With SevenNet-l3i5 (machine-learned potential), we obtain for NaMgCuF6 (11-20) (space group P312) (10.3 Å slab) a surface energy per unit area of 0.48 J/m^2. Calculations on Ca4Cu3AgTe4F4 (space group I-42m) with r2SCAN yield a density of 5.588 g/cm³, a nearest-neighbor distance averaged over all atoms of 2.525 Å, a lattice parameter along the a axis of 5.795 Å, a unit cell dimension c of 18.50 Å, a mean interatomic distance between copper and its 8 nearest neighbouring atoms of 2.793 Å and a mean interatomic distance between silver and its 8 nearest neighbouring atoms of 2.837 Å. Calculations on D022 Pd3In with mBEEF yield a DOS within ~0.4 eV of E_F of 0.552 states/eV per atom. Calculations on a Se substitutional on Te (site 1 of 2) in Sn2S3Te (space group P1) (1 of 4 replaced) with r2SCAN yield a DOS within ~0.4 eV of E_F of 0.108 states/eV per atom. Calculations on Ti3Ru (010) (space group Cmcm) (8.8 Å slab) with r2SCAN yield a work function of 4.17 eV. With PBEsol, we obtain for a (100) film of BaGaAlTe4 (film thickness ~8 Å, plane indexed on the ordered lattice) an ionization potential of 5.45 eV. With BLYP, we obtain for ZrWCoSi2 (space group I-4m2) a net magnetization of 0.23 μB per atom. Calculations on V9Ir (100) (space group C2/m) (12.0 Å slab) with HSEsol (remark: doubtful: it includes the strain energy of another functional's geometry) yield a surface energy per unit area of 3.72 J/m^2. With r2SCAN, we obtain for the (110) surface of Sc5Ni4Zn (space group P4/mmm) (4.5 Å film) a nearest-neighbor distance averaged over all atoms of 2.497 Å, a film thickness t from the outermost nuclear positions of 2.458 Å and a minimum nearest-neighbour distance of 2.456 Å. With r2SCAN, we obtain for Sc5TiIn6 (space group Immm) (remark: doubtful) a DOS within ~0.4 eV of E_F of 0.495 states/eV per atom and a spin polarization near the Fermi level of 35.82 %. Calculations on In8N3As5 (space group Pmm2) with vdW-DF-cx yield a computed energy separation between the highest filled and lowest empty states of 0.000 eV. With HSE06, we obtain for Au2Cu4MgZn (space group C222) a cell volume per atom of 14.4 Å^3/atom. Calculations on Zr8Zn7Cu (space group Cmmm) (intermediate pair configuration) with HISS (remark: doubtful: it includes the strain energy of another functional's geometry) yield a pair binding energy (negative = bound) of 0.071 eV. With HSE06, we obtain for TaPt (110) (space group P4/mmm) (17.8 Å slab) (remark: doubtful: it includes the strain energy of another functional's geometry) a surface energy per unit area of 2.83 J/m^2. Calculations on Ti4GaC3 MAX phase with r2SCAN+SOC yield a DOS within ~0.4 eV of E_F of 0.244 states/eV per atom. Calculations on IrGe4 (001) (space group Ccce) (5.7 Å slab) with HSE06 yield a computed band-gap energy of 0.00 eV. Calculations on InGa3N4 (space group P-4m2) with r2SCAN yield a lattice parameter along the a axis of 3.257 Å and a unit cell dimension c of 9.301 Å. Calculations on TaIrGe (space group P-43m) with optPBE-vdW (remark: doubtful: it includes the strain energy of another functional's geometry) yield a formation energy per atom of -0.31 eV atom⁻¹. With PBEsol, we obtain for the (11-20) surface of Ti4AlGeN2 (space group P-6m2) (6.0 Å film) a DOS within ~0.2 eV of E_F of 0.604 states/eV per atom. Calculations on RbFeSe2 (space group C2/c) with r2SCAN+rVV10 yield a computed max. energy gap near E_F of 1.161 eV and a computed energy separation between the highest filled and lowest empty states of 1.161 eV. With r2SCAN, we obtain for a Be substitutional on Ga in InGaZnO4 (space group R3m) (1 of 4 replaced) a lattice parameter along the a axis of 3.259 Å, a unit cell dimension c of 26.11 Å, a mean dopant-site bond length (CN = 5) of 1.934 Å and a relative variation of the volume per atom of -1.819 %. With PBEsol, we obtain for Ba2Ag6As5 (space group I4/mmm) a DOS within ~0.4 eV of E_F of 0.259 states/eV per atom. With MS1, we obtain for Si3CSn2 (010) (space group Cm) (7.7 Å slab) a DOS within ~0.2 eV of E_F of 0.459 states/eV per atom. Calculations on CoPdNi (100) (space group C2/m) (21.3 Å slab) with r2SCAN+rVV10 yield a work function of 4.66 eV.